Computed values

Crystal, Space group, Theory, Result
SrRuPdAs₂, "I4̄m2, tetragonal", DFT-r2SCAN, ε_2^inter(0.5 eV) 47; ε_2^inter(0.75 eV) 25; ε_2^inter(1 eV) 19; ε_2^inter(1.25 eV) 14; ε_2^inter(1.5 eV) 13; ε_2^inter(2 eV) 12
ScMo₅, "Cmmm, orthorhombic", DFT-r2SCAN, ε_2^inter(3 eV) 23; ε_2^inter(5 eV) 16